Computed values

VTl3O4 (0 1 0) (space group Imm2) by r2SCAN meta-GGA -> surface energy 0.28 J/m²
Y2S3 (space group Pnma) by r2SCAN+rVV10 -> energy of formation -2.42 eV per atom [experiment: Y2S3 (P21/m): formation enthalpy = -1180 kJ/mol, or -2.446 eV/atom (298 K)]
Ir2Mn3Sb3 (space group Imm2) by r2SCAN meta-GGA -> energy of formation -0.29 eV per atom
InScSe2 (space group R-3m) by an optimally tuned hybrid (PBE-based, with a spin-orbit correction) -> calculated excess of the least direct gap over the band gap, by the optimally tuned hybrid 0.96 eV